* an O vacancy with added 2 H near the interface of SiO2 on the polar faces of 4H-SiC, 5.0 Å into the amorphous SiO2 from interface 1, the Si face, (0001), of 4H-SiC against SiO2: DFT-HSE06 (remark: one site in one model; one charge is only metastable; the passivant doesn't stay bonded at the defect; this method missed its lab check) Et − Ev (+4/+3), 4H-SiC -0.15 eV, Et − Ev (+4/+2), 4H-SiC -1.42 eV, Et − Ev (+3/+2), 4H-SiC -2.69 eV, Et − Ev (+2/0), 4H-SiC -0.05 eV, Et − Ev (+1/0), 4H-SiC -2.02 eV